{"formula": "CaRhAsF", "sg": "P4/nmm", "case": "(1 0 1) surface plane, slab thickness = 10.8 Å", "xc": "GGA-PBEsol", "calculated VBM–CBM gap [eV]": 0.00}
{"formula": "Ti3Mo3Al2", "sg": "R32", "case": "(10-10) surface plane, slab thickness = 6.1 Å", "xc": "HSE", "calculated VBM–CBM gap [eV]": 0.00}
{"formula": "Hf4C3N", "sg": "P4/mmm", "case": "(1 1 0) surface plane, slab thickness = 9.2 Å", "xc": "SOGGA", "calculated VBM–CBM gap [eV]": 0.00}
{"formula": "Cd4Te2SSe", "sg": "Cm", "xc": "GW (G0W0 from r2SCAN)", "calculated VBM–CBM gap [eV]": 1.41}
{"formula": "iridium monoboride", "case": "(11-20) film, ~14 Å thick", "xc": "HSE", "calculated VBM–CBM gap [eV]": 0.00}
{"formula": "TiPd2", "case": "(001) film, thickness ≈ 9 Å, Pt substituted for the outermost Pd", "xc": "HSE", "calculated VBM–CBM gap [eV]": 0.00}
{"formula": "La2CuSn6", "sg": "Amm2", "xc": "HISS", "calculated VBM–CBM gap [eV]": 0.00}
{"formula": "HfZrSi2C4", "sg": "P3m1", "xc": "HSE", "calculated VBM–CBM gap [eV]": 1.47}
{"formula": "NbMoS4", "sg": "Pmmn", "xc": "HSE06+D3(BJ)", "calculated VBM–CBM gap [eV]": 0.00}
{"formula": "Sc2InN", "case": "(10-10) film, about 14 Å thick (on the ordered crystal's own axes), with Tl for the outermost In", "xc": "HSE", "calculated VBM–CBM gap [eV]": 0.00}
{"formula": "CdPbS2", "sg": "P4/mmm", "xc": "HSE", "calculated VBM–CBM gap [eV]": 0.00}
{"formula": "SrRu2GeAs", "sg": "I4mm", "xc": "HSE", "calculated VBM–CBM gap [eV]": 0.00}
{"formula": "PdNi", "case": "(11-20) film, ~8 Å thick", "xc": "HSE03", "calculated VBM–CBM gap [eV]": 0.00}
{"formula": "Mg2NiSi", "sg": "P63/mmc", "case": "(11-20) surface, 4.1 Å film", "xc": "HISS", "calculated VBM–CBM gap [eV]": 0.00}
{"formula": "V2Cu5Ni", "sg": "P-4m2", "xc": "LDA", "calculated VBM–CBM gap [eV]": 0.00}
{"formula": "TiS2I2", "sg": "C2/m", "case": "sheet, 2 layers", "xc": "HSE12s", "calculated VBM–CBM gap [eV]": 1.72}
{"formula": "SrZn2", "sg": "P63/mmc", "case": "(10-10) surface plane, slab thickness = 10.0 Å", "xc": "GGA-PBEsol", "calculated VBM–CBM gap [eV]": 0.00}
{"formula": "Tl2TeCl2Br4", "sg": "C2/m", "case": "(0 0 1) surface plane, slab thickness = 12.1 Å", "xc": "HSE", "calculated VBM–CBM gap [eV]": 2.88}
{"formula": "Rb2Cu2Mn2TeS3", "sg": "C2", "xc": "HSE", "remark": "not the ground state", "calculated VBM–CBM gap [eV]": 2.15}
{"formula": "Mo2CrRuN4", "sg": "P3m1", "xc": "HSE", "calculated VBM–CBM gap [eV]": 0.00}
{"formula": "L12 Pt3Sn", "sg": "Pm-3m", "case": "(311) surface, 4.8 Å film", "xc": "HSE", "calculated VBM–CBM gap [eV]": 0.00}
{"formula": "MgLaNi2Si2", "sg": "P-3m1", "case": "(11-20) surface plane, slab thickness = 6.1 Å", "xc": "GGA-PBEsol", "calculated VBM–CBM gap [eV]": 0.00}
{"formula": "Y2ScRh3", "sg": "Cmmm", "case": "(010) surface, 14.1 Å film", "xc": "vdW-DF3-opt1", "calculated VBM–CBM gap [eV]": 0.00}
{"formula": "Fr2VOF5", "sg": "I4mm", "case": "(1 0 0) surface plane, slab thickness = 12.7 Å", "xc": "HSE", "calculated VBM–CBM gap [eV]": 4.73}
{"formula": "Mg2CdSe2Te", "sg": "Cmc21", "case": "(100) surface, 13.0 Å film", "xc": "r²SCAN", "calculated VBM–CBM gap [eV]": 2.76}
{"formula": "Ti2Al", "sg": "Pnma", "xc": "HSEsol", "calculated VBM–CBM gap [eV]": 0.00}
{"formula": "SrRh2Ga2", "sg": "P4/nmm", "case": "(1 0 0) surface plane, slab thickness = 8.7 Å", "xc": "HSE", "calculated VBM–CBM gap [eV]": 0.00}
{"formula": "Sn2SSe3", "sg": "P2/m", "xc": "HSE", "calculated VBM–CBM gap [eV]": 1.46}
{"formula": "Be2Zn3SSe4", "sg": "I-4m2", "case": "(1 0 0) surface plane, slab thickness = 7.6 Å", "xc": "HISS", "calculated VBM–CBM gap [eV]": 3.62}
{"formula": "La2RhAl4Ge2", "sg": "I4/mmm", "case": "(1 0 0) surface plane, slab thickness = 6.4 Å", "xc": "N12", "calculated VBM–CBM gap [eV]": 0.00}
{"formula": "LaYCo2", "sg": "Amm2", "case": "(0 1 0) surface plane, slab thickness = 6.0 Å", "xc": "optB86b-vdW", "calculated VBM–CBM gap [eV]": 0.00}
{"formula": "LiVTiSe4", "sg": "Cm", "xc": "MS-PBEl", "calculated VBM–CBM gap [eV]": 0.00}